DFT results

| Compound | Case | Method | Remark | d_max(Zn-C) within the adsorbate [Å] | Maximum C-C bond length within the adsorbate [Å] |
|---|---|---|---|---|---|
| Zn(C2H5)2 coadsorbed with acac on Ru(0001) (acac preadsorbed at 2.5 nm⁻²) | 1.59 nm² cell, acac: acetylacetonate | rev-vdW-DF2 | an adsorbed state may be short-lived; only a state on top of the layer, and a chemisorbed one may have been missed | 1.96 | 1.54 |